According to r2SCAN+rVV10, K3GdBr3Cl3 [R3] has an ab-plane hole mass of 5.9 m_e and a hole effective mass along the c axis of 41 m_e. According to r²SCAN, GdC6N9 [Cmcm] has a mh* along a of 4.7 m_e, a hole effective mass along the c axis of 5.2 m_e and a hole effective mass along the b axis of 25 m_e. According to r2SCAN+U, Cu3CoF8 [P1] has a hole effective mass along [101] of 31 m_e. According to r2SCAN+rVV10, orthorhombic ZnSb has a hole effective mass along the b axis of 0.12 m_e, a mh* along a of 0.40 m_e and a hole effective mass along the c axis of 0.62 m_e. As measured, it has a hole mass of 0.53 m_e (orthorhombic). At the r2SCAN+rVV10 level, UO2(H2PO2)2·H2O [P21/c] shows an effective hole mass along a direction tilted 5° from the normal to the a–b plane of 3.3 m_e, a hole effective mass along the b axis of 5.3 m_e and an effective mass of holes at 5° to the a-axis of 6.0 m_e. At the r2SCAN+rVV10 level, YInSe2 [R-3m] shows an ab-plane hole mass of 0.38 m_e and a hole effective mass along the c axis of 0.13 m_e. At the r2SCAN+rVV10 level, CsLiHgS2 [Cmme] shows a hole effective mass along the c axis of 1.6 m_e, a hole effective mass along the b axis of 1.8 m_e and a mh* along a of 2.7 m_e. At the r2SCAN+U level, FeP2O7 [Cc] shows a mh* at 2° from [101] of 3.5 m_e, a hole effective mass along the b axis of 11 m_e and a mh* at 17° from [10−1] of 35 m_e. At the r2SCAN+rVV10 level, Rb2CrSe2 [Ibam] shows a hole effective mass along the c axis of 4.5 m_e and a mh* along a of 10 m_e. At the r2SCAN+U level, RbUReO6 [Imm2] shows a mh* along a of 0.57 m_e, a hole effective mass along the c axis of 1.1 m_e and a hole effective mass along the b axis of 2.0 m_e. At the r2SCAN+rVV10 level, Cs4As2S5 [Cm] shows an effective hole mass along a direction tilted 2° from the normal to the a–b plane of 4.7 m_e, a hole effective mass along the b axis of 7.4 m_e and an effective mass of holes at 2° to the a-axis of 9.7 m_e. According to r²SCAN, CsPaV2O8 [P-3m1] has an ab-plane hole mass of 2.8 m_e and a hole effective mass along the c axis of 4.5 m_e. According to r2SCAN+rVV10, HgPdS2 [C2/c] has a hole effective mass along the b axis of 1.3 m_e, a mh* at 6° from [101] of 1.5 m_e and a mh* at 10° from [10−1] of 2.3 m_e. According to r²SCAN, TlAgTeF6 [P3] has an ab-plane hole mass of 12 m_e and a hole effective mass along the c axis of 13 m_e. According to r2SCAN+rVV10, C6H6AgN3O4 [P21/c] has a hole effective mass along the c axis of 2.8 m_e and a hole effective mass along the b axis of 4.8 m_e. At the r2SCAN+rVV10 level, CsRb3Tl2Br6 [C2/m] shows a mh* (27° from c) of 4.9 m_e, a hole effective mass along the b axis of 5.3 m_e and a mh* at 14° from [101] of 8.4 m_e. At the r²SCAN level, CuPO3 [C2/m] shows a hole effective mass along the b axis of 3.1 m_e and a mh* at 9° from [10−1] of 22 m_e. According to r²SCAN, K2MgPd2O6 [C2/m] has an effective mass of holes at 5° to the a-axis of 1.2 m_e, a hole effective mass along the b axis of 2.2 m_e and an effective hole mass along a direction tilted 5° from the normal to the a–b plane of 9.6 m_e. According to r²SCAN, CaNbO4 [P-1] has an effective hole mass along a direction tilted 38° from the normal to the a–b plane of 2.1 m_e and an effective mass of holes at 34° to the a-axis of 22 m_e. At the r2SCAN+rVV10 level, Tl2PbSiTe4 [I-42m] shows an ab-plane hole mass of 1.0 m_e and a hole effective mass along the c axis of 0.45 m_e. At the r2SCAN+rVV10 level, RbAgZrSeS2 [P21/m] shows a hole effective mass along the b axis of 0.34 m_e, a hole effective mass along [101] of 1.1 m_e and a mh* at 8° from [10−1] of 17 m_e. At the r2SCAN+U level, alpha1-Cr2P2O7 shows a hole effective mass along the c axis of 21 m_e. At the r2SCAN+U level, ZnMn2F6 [Pnnm] shows a hole effective mass along the c axis of 11 m_e, a hole effective mass along the b axis of 20 m_e and a mh* along a of 28 m_e. At the r²SCAN level, SmHoY2N4 [P2/m] shows a hole effective mass along the b axis of 0.47 m_e, a hole effective mass along [101] of 0.50 m_e and a hole effective mass along [10−1] of 0.54 m_e.